First-principles data

compound; space group; functional; remark; net spin moment [μ_B/atom]
Pr10Si6O20(CN2)N4; P-1; r²SCAN; 4f moments left out; 0.0